DFT results

hydroxylated anatase TiO$_2$(001) at a terminal OH coverage of 4.7 nm⁻², N atom (in C4H13N2OTi; bonded to 2 C and Ti; one of 2 alike) of the adsorbed product of the step O-Ti(NMe2)3* + H2O → O-Ti(NMe2)2(OH)* + HNMe2 (earlier: Ti(NMe2)4 binds at O-H and loses NMe2 as HNMe2), coverage = 0.78/nm2 / r²SCAN+rVV10 (remark: the real surface's full reconstruction is left out; the product may have lower forms) / shortest N–C bond 1.44 Å / maximum N–C bond length 1.45 Å / bond distance R(N–Ti) 1.90 Å / height above the topmost non-hydrogen atom of the adsorbate-free surface 2.8 Å
Mo(110) slab with a p(2×1) array of O adatoms in threefold-coordinated hollows (½ monolayer), N atom (bonded to 2 C and Zr, and to 2 Mo of the surface) of intact adsorbed Zr(NMe2)4, coverage = 0.89/nm2 / r²SCAN+rVV10 (remark: partly dissociated, with a bond stretched by over 18%) / shortest N–C bond 1.48 Å / maximum N–C bond length 1.49 Å / bond distance R(N–Zr) 2.51 Å / shortest N–Mo bond length to the surface 2.34 Å / longest adsorbate–surface N–Mo bond 2.45 Å / height above the topmost non-hydrogen atom of the adsorbate-free surface 1.0 Å
pristine TiN (100) facet, N atom (in C9H17HfN2; bonded to 2 C and Hf, and to Ti of the surface; one of 2 alike) of the adsorbed product of the step HfCp(NMe2)3 → Hf(C5H5)(NMe2)2* + NMe2*, coverage = 0.86/nm2 / r²SCAN+rVV10 (remark: the program warned about the relaxation's electronic state; the product may have lower forms) / shortest N–C bond 1.46 Å / maximum N–C bond length 1.47 Å / bond distance R(N–Hf) 2.17 Å / N(adsorbate)-Ti(surface) bond distance 2.28 Å / height above the topmost non-hydrogen atom of the adsorbate-free surface 2.2 Å
gaseous 2-dimethylaminoethanol (Hdmae), N atom (bonded to 3 C), isolated molecule / r²SCAN+rVV10 / shortest N–C bond 1.45 Å / maximum N–C bond length 1.46 Å
amorphous HfO$_2$ surface with OH at an areal density of 6.7 nm⁻², N atom (bonded to 2 C and Hf) of intact adsorbed HfCp(NMe2)3, coverage = 0.84/nm2 / r²SCAN+rVV10 (remark: one small patch, and a learned potential made the glass; at best metastable, as a reacted form is lower; a bond of the surface opens) / shortest N–C bond 1.44 Å / maximum N–C bond length 1.45 Å / bond distance R(N–Hf) 2.10 Å / height above the topmost non-hydrogen atom of the adsorbate-free surface 3.3 Å
bare hexagonal La2O3(0001), N atom (in C6H18HfN3; bonded to 2 C and Hf, and to La of the surface) of the adsorbed product of the step Hf(NMe2)4 → Hf(NMe2)3* + NMe2*, coverage 0.83 per nm² / r²SCAN+rVV10 (remark: the product may have lower forms) / shortest N–C bond 1.45 Å / maximum N–C bond length 1.46 Å / bond distance R(N–Hf) 2.16 Å / N(adsorbate)-La(surface) bond distance 2.69 Å / height above the topmost non-hydrogen atom of the adsorbate-free surface 2.1 Å
amorphous SiO$_2$ after drying, with 1.4 free OH/nm² and exposed, strained Si centers, N atom (bonded to 2 C and Hf, and to Si of the surface) of intact adsorbed Hf(NEtMe)4, coverage = 0.69/nm2 / r²SCAN+rVV10 (remark: one small patch, and a learned potential made the glass; the surface is metastable, as it has a lower form; at best metastable, as a reacted form is lower) / shortest N–C bond 1.49 Å / maximum N–C bond length 1.50 Å / bond distance R(N–Hf) 2.34 Å / N(adsorbate)-Si(surface) bond distance 1.88 Å / height above the topmost non-hydrogen atom of the adsorbate-free surface 0.4 Å
H–Si(100)(2×1) with one Si–H bond per dimer atom, N atom (in C6H18N3Zr; bonded to 2 C and Zr; one of 3 alike) of the adsorbed product of the step Si-H* + Zr(NMe2)4 → Si-Zr(NMe2)3* + HNMe2, coverage = 0.85/nm2 / r²SCAN+rVV10 (remark: the product may have lower forms) / shortest N–C bond 1.44 Å / maximum N–C bond length 1.45 Å / bond distance R(N–Zr) 2.03 Å / height above the topmost non-hydrogen atom of the adsorbate-free surface 3.5 Å
pristine NiAl (110) facet, N atom (bonded to 2 C and Hf, and to Al of the surface; one of 2 alike) of intact adsorbed Hf(NMe2)4, coverage = 1.08/nm2 / r²SCAN+rVV10 / shortest N–C bond 1.47 Å / maximum N–C bond length 1.48 Å / bond distance R(N–Hf) 2.34 Å / N(adsorbate)-Al(surface) bond distance 1.99 Å / height above the topmost non-hydrogen atom of the adsorbate-free surface 2.4 Å
gaseous imidazole, N atom (bonded to 2 C), isolated, in vacuum / r²SCAN+rVV10 / shortest N–C bond 1.31 Å / maximum N–C bond length 1.37 Å
bare Ru(0001) slab, N atom (bonded to 2 C and Si, and to Ru of the surface) of intact adsorbed trimethyl(pyrrolidino)silane, coverage = 0.99/nm2 / r²SCAN+rVV10 / shortest N–C bond 1.50 Å / maximum N–C bond length 1.51 Å / bond distance R(N–Si) 1.81 Å / N(adsorbate)-Ru(surface) bond distance 2.41 Å / height above the topmost non-hydrogen atom of the adsorbate-free surface 2.5 Å
bare monoclinic ZrO2(-111), N atom (bonded to 2 C and Si, and to Zr of the surface) of intact adsorbed SiMe3(NMe2), coverage 0.75 per nm² / r²SCAN+rVV10 / shortest N–C bond 1.48 Å / maximum N–C bond length 1.49 Å / bond distance R(N–Si) 1.81 Å / N(adsorbate)-Zr(surface) bond distance 2.56 Å / height above the topmost non-hydrogen atom of the adsorbate-free surface 1.7 Å